First-principles data

| formula | case | method | remark | transition level above valence band of amorphous ZrO2 (+2/0) [eV] |
|---|---|---|---|---|
| V_O with 2 N substituting for 2 adjacent O, near the amorphous ZrO2/amorphous Al2O3 interface | distance from interface 1 into the amorphous Al2O3: 0.1 Å | DFT-r2SCAN | one site in one model; involves a charge at which two N have bonded as N2 or its anion; a nearby site is lower; a lower state of another sort isn't counted; the defect moves or rebonds away from this site; includes a wider rearrangement of the stack; the same calculation in HSE06 missed its lab check | 2.27 |